compound, space group, system, method, remark, formation energy [eV]
La2Rh3GaSi4, P-4m2, "neutral Rh vacancy defect (Vac(Rh)) (5-fold site), 30-atom cell, from the pure elements", r²SCAN+SOC, doubtful: it includes the strain energy of another functional's geometry, 2.4
Pb5ZnS5Te, P1, "neutral Pb vacancy defect (Vac(Pb)) (next to 3 S), 24-atom cell, from the pure elements", r2SCAN meta-GGA, -, 2.6